First-principles data

With DFT-r2SCAN, we obtain for neutral Hf on the Pd site in tetragonal intermetallic HfTiMoPd in No. 99 (32-atom host supercell) a density of states within about 0.4 eV of the Fermi energy of 0.702 states/eV per atom.
Calculations on tetragonal intermetallic MgRh2Ni in No. 119 with SevenNet-l3i5 (machine-learned potential) yield an elastic stiffness coefficient c44 of 70.85 GPa, a ν (Hill average) of 0.386, a speed of sound (longitudinal, polycrystalline) of 5.368 km/s, a speed of sound (shear waves, polycrystal) of 2.316 km/s and a Debye temperature from elastic constants of 324.1 K.
Calculations on the (100) surface of SrTe3 in P-421m (11.6 Å film) with PBEsol+D3(BJ) yield an E_surf of 0.67 J/m².
With DFT-PBEsol, we obtain for Ag on the Ni site (site 3 of 3) in monoclinic scandium nickel boride Sc3Ni7B2 in No. 12 (1/21 substitution) a density of states within about 0.4 eV of the Fermi energy of 0.612 states/eV per atom.
With DFT-r2SCAN, we obtain for Nb on the W site in tetragonal W2B (ditungsten boride) in No. 140 (1/16 substitution) a density of states within about 0.4 eV of the Fermi energy of 0.496 states/eV per atom.
With r2SCAN+SOC, we obtain for the (110) monoclinic vanadium platinum nitride V3PtN surface in No. 12 (10.6 Å thick) a density of states within about 0.2 eV of the Fermi energy of 0.799 states/eV per atom.
With DFT-HSE06, we obtain for Ge on the Al site in orthorhombic niobium aluminum carbide Nb4AlC2 in No. 63 (1/4 substitution) an energy of substitution of -0.46 eV.
With WC, we obtain for the (100) tetragonal sodium lithium chromium oxide NaLi2CrO4 surface in No. 121 (5.0 Å thick) (remark: doubtful: it includes the strain energy of another functional's geometry) an E_surf of 0.65 J/m².
Calculations on rhombohedral TaSe2H in No. 160 with mBEEF yield a calculated band gap of 1.99 eV.
With PET-OMAD-S (machine-learned potential), we obtain for orthorhombic intermetallic W4RuIr3 in No. 42 a speed of sound (shear waves, polycrystal) of 2.812 km/s and a Debye temperature from elastic constants of 381.5 K.
With DFT-HSE06, we obtain for the (010) monoclinic barium scandium gold sulfide BaScAuS3 surface in No. 11 (9.8 Å thick) a calculated direct band gap of 2.130 eV.
Calculations on Au substituting for Zn (site 3 of 3) in YZn12 in C2/m (1 in 24) with DFT-PBEsol yield a density of states within about 0.4 eV of the Fermi energy of 0.235 states/eV per atom.
Calculations on P on the Ge site (site 1 of 6) in monoclinic ordered Sn0.2Ge0.6Si0.2 in No. 8 (1/18 substitution) with vdW-DF3-opt2 yield a calculated highest occupied to lowest unoccupied eigenvalue gap of 0.000 eV.
Calculations on neutral Th on the Pd site in tetragonal intermetallic Th2Pd2In in No. 127 (30-atom cell, μi = μi(pure element)) with DFT-r2SCAN yield a formation energy of 3.98 eV.
With MACE-MPA-0 (machine-learned potential), we obtain for monoclinic intermetallic Ni4CuSn in No. 12 (remark: without LO-TO splitting) a highest phonon wavenumber at q = 0 (without LO–TO splitting) of 239 1/cm.
With DFT-r2SCAN, we obtain for Ag on the Ir site (8-fold site) in tetragonal Ti2FeIr2PdAl2 in No. 115 (1/8 substitution) a density of states within about 0.4 eV of the Fermi energy of 0.479 states/eV per atom, a near-EF spin polarization of 14.40 %, a total spin moment ms of the cell of 3.31 μ_B and a highest spin moment of any atom of 1.751 μ_B.
Calculations on Cs3KH4S2Se2 in P1 with r2SCAN+D3(BJ) (remark: doubtful: it includes the strain energy of another functional's geometry) yield a ΔE_mix vs. P-1 Cs2H2SSe and P-1 K2H2SSe of 13.33 meV atom⁻¹.
With OFR2, we obtain for monoclinic Ta3Mo3C5N in No. 3 a density of states within about 0.4 eV of the Fermi energy of 0.498 states/eV per atom.
With PET-OMat-S (machine-learned potential), we obtain for cubic intermetallic MgIrCoAl in No. 216 a softest optical mode frequency at q = 0 (negative if unstable) of 170.2 1/cm.
With DFT-r2SCAN, we obtain for a neutral La vacancy (site 1 of 4) in La7Ir2Te2 in Imm2 (33-atom cell) a mean radial displacement of the defect's first coordination shell (positive outward) of -0.095 Å and a maximum host-atom displacement of 0.661 Å.
With DFT-PBEsol, we obtain for Sb on the Pt site in L12-ordered Fe3Pt (1/8 substitution) a density of states within about 0.4 eV of the Fermi energy of 1.227 states/eV per atom, a near-EF spin polarization of -22.72 % and a highest spin moment of any atom of 2.547 μ_B.
With MACE-MPA-0 (machine-learned potential), we obtain for cubic zinc lead selenide Zn3PbSe4 in No. 221 a V/N of 22.2 A^3/atom.
Calculations on CsKNa2Se2 in P4mm with vdW-DF3-opt2 yield a me* of 0.24 m₀.
With DFT-HSE06, we obtain for Na2ZnO2 in P21/c a calculated largest gap near EF of 3.117 eV and a calculated highest occupied to lowest unoccupied eigenvalue gap of 3.117 eV.
With DFT-PBEsol, we obtain for a neutral V-on-Au antisite (site 2 of 5) in VPd3Au12 in P4/mmm (32-atom cell, from the pure elements) a formation energy of -0.08 eV.
Calculations on the (100) tetragonal niobium titanium molybdenum carbide Nb2TiMoC4 surface in No. 119 (8.8 Å thick) with DFT-PBEsol yield a density of states within about 0.2 eV of the Fermi energy of 0.463 states/eV per atom.
With r2SCAN+rVV10, we obtain for a neutral Ru self-interstitial in tetragonal yttrium ruthenium silicide YRuSi in No. 129 (24-atom cell, μi = μi(pure element)) (remark: doubtful: it includes the strain energy of another functional's geometry) a formation energy of 1.39 eV.
With r2SCAN+D3(BJ), we obtain for NbMoWSSe5 in Cm a mean interatomic distance between molybdenum and its 6 nearest neighbouring atoms of 2.534 Å and a mean interatomic distance between tungsten and its 6 nearest neighbouring atoms of 2.512 Å.
Calculations on the (100) orthorhombic intermetallic Cr5Al surface in No. 65 (8.2 Å thick) with DFT-r2SCAN (remark: doubtful) yield an E_surf of 2.43 J/m².
With DFT-PBEsol, we obtain for the (110) surface of Ag2HgGeS2Te2 in Fmm2 (6.0 Å film) an E_surf of 0.24 J/m².
With r2SCAN+rVV10, we obtain for Cu substituting for Si in 1T-SiTe2 in P-3m1 (1 in 9) a density of states within about 0.4 eV of the Fermi energy of 0.387 states/eV per atom.
Calculations on a neutral N monovacancy in rhombohedral Ga2Al2NP3 in No. 160 (32-atom cell, μi = μi(pure element)) with PET-OMat-S (machine-learned potential) yield a formation energy of 2.15 eV.